Compound  System  Functional  Remark  Franck-Condon photoionization energy for electron release from charge -1 [eV]
monoclinic hafnium oxide  Se dopant on an O site, on the O site with 3 Hf neighbours at a mean 2.08 Å, net spin 0 μB at charge 0 and 1 μB at charge -1  HSE  such energies were too low in their lab check  1.09